Computed values

r2SCAN+rVV10 gives the 180° domain wall parallel to (10-10) in Al0.833Gd0.167N (wurtzite, P6_3mc) (the zigzag inversion boundary IDB*, one random arrangement of 216 sites) an a-axis lattice parameter (single domain) of 3.228 Å and a unit-cell edge c of a single domain of 5.114 Å. LAK on r2SCAN geometries gives an O vacancy (charge +1; the missing O was bonded to 1 In and 3 Zn; nearest metals Zn at 2.0 Å, In at 2.1 Å, Zn at 2.2 Å, Zn at 2.5 Å and Zn at 3.4 Å) in amorphous InGaZnO4 (remark: not checked against measurements; a learned potential made the glass; it may ionize in a larger cell; this form is never the stable one in HSE06) a square root of the second central moment of the full EPR spectrum due to In, Ga and H hyperfine interactions of 292.1 mT, an rms width of the whole ESR spectrum from In, Ga and H hyperfine coupling with the dominant nucleus omitted of 19.6 mT and a spin delocalization (participation ratio, fraction of the ~170-atom cell) of 0.057.